DFT results

CsFe(SO4)2 (space group No. 147) by DFT-r2SCAN → formation enthalpy -1.70 eV per atom
cubic ReO3 by DFT-PBE → formation enthalpy -1.67 eV per atom; vs observed: formation enthalpy -589.1 kJ/mol (298 K)
RbFeF3 (rubidium iron fluoride) (space group No. 12) by DFT-r2SCAN → formation enthalpy -2.66 eV per atom
Rb2MgVF6 (rubidium magnesium vanadium fluoride) (space group No. 51) by DFT-r2SCAN → formation enthalpy -3.24 eV per atom
InF (space group P4/nmm) by r²SCAN+U → formation enthalpy -1.87 eV per atom
InSbTe3 (space group R3m) by HSE06+D3 → formation enthalpy -0.24 eV per atom
RuP2O7 (space group P21) by r²SCAN+rVV10 → formation enthalpy -1.95 eV per atom
Cs4SeS3 (space group No. 25) by DFT-r2SCAN → formation enthalpy -1.13 eV per atom
BeSiN2 (space group No. 14) by DFT-r2SCAN → formation enthalpy -1.33 eV per atom
AgAuBr4 (silver gold bromide) (space group No. 14) by rev-vdW-DF2 → formation enthalpy -0.17 eV per atom
intermetallic Ga3Al (space group No. 8) by DFT-r2SCAN → formation enthalpy 0.03 eV per atom
ThP2O7 (space group No. 166) by DFT-r2SCAN → formation enthalpy -2.96 eV per atom
ZrFeP (space group Pnma) by DFT-r2SCAN → formation enthalpy -1.02 eV per atom
Li3CrF6 (lithium chromium fluoride) (space group No. 163) by r²SCAN+U → formation enthalpy -3.13 eV per atom
LiAgF4 (lithium silver fluoride) (space group No. 140) by DFT-r2SCAN → formation enthalpy -1.86 eV per atom
Cs3NiO4 (cesium nickel oxide) (space group No. 11) by r²SCAN+rVV10 → formation enthalpy -1.24 eV per atom